First-principles data

At the r²SCAN-D4//ωB97X-D3(BJ) level, gaseous GeHI3 (name: triiodogermane) (remark: not checked against measurements) shows an adiabatic ionization energy (the cation is rearranged) of 9.01 eV and an adiabatic electron affinity of 2.32 eV. According to ωB97M-V//ωB97X-D3(BJ), gaseous C7H8N (SMILES C[N]c1ccccc1) (remark: not checked against measurements) has an adiabatic ionization energy of 7.61 eV. According to CCSD(T)//ωB97X-D3(BJ), gaseous CBr3I (name: tribromoiodomethane) (remark: not checked against measurements; the ion is at best metastable) has an adiabatic ionization energy (the cation is rearranged) of 9.54 eV. According to B2GP-PLYP-D3(BJ)//ωB97X-D3(BJ), gaseous CuF(NH2) (name: amidofluorocopper) (remark: not checked against measurements; a ground state's spin is unsure) has an adiabatic ionization energy of 9.59 eV. According to ωB97M-V//ωB97X-D3(BJ), gaseous BMe2(NEtMe) (name: (ethylmethylamino)dimethylborane) (remark: not checked against measurements) has an adiabatic ionization energy of 8.29 eV. At the B2GP-PLYP-D3(BJ)//ωB97X-D3(BJ) level, gaseous Si(GeH3)F3 (name: trifluoro(germyl)silane) (remark: not checked against measurements) shows an adiabatic ionization energy of 10.34 eV, an adiabatic electron affinity of -0.01 eV and an anion vertical detachment energy of 1.64 eV. According to ωB97M-V//ωB97X-D3(BJ), gaseous CrOF4 (name: tetrafluorooxochromium) (remark: not checked against measurements; the double hybrid and the other functionals disagree; spin-contaminated) has an adiabatic ionization energy (the cation is rearranged) of 12.27 eV. At the ωB97M-V//ωB97X-D3(BJ) level, gaseous AlMe2(NHMe2) (name: (dimethylamine)dimethylaluminium) (remark: not checked against measurements) shows an adiabatic ionization energy of 4.54 eV. At the ωB97M-V//ωB97X-D3(BJ) level, gaseous AlMe(iBu) (name: isobutyl(methyl)aluminium) shows an adiabatic ionization energy of 5.62 eV. At the r²SCAN-D4//ωB97X-D3(BJ) level, gaseous SiH2(SiMe3) (name: dihydrido(trimethylsilyl)silicon) shows an adiabatic ionization energy of 7.24 eV. According to CCSD(T)//ωB97X-D3(BJ), gaseous CoO(OH) (name: hydroxooxocobalt) (remark: not checked against measurements; a ground state's spin is unsure) has an adiabatic ionization energy of 10.68 eV. According to CCSD(T)//ωB97X-D3(BJ), gaseous Re(OH)3 (name: trihydroxorhenium) (remark: not checked against measurements; a ground state's spin is unsure) has an adiabatic ionization energy of 7.59 eV.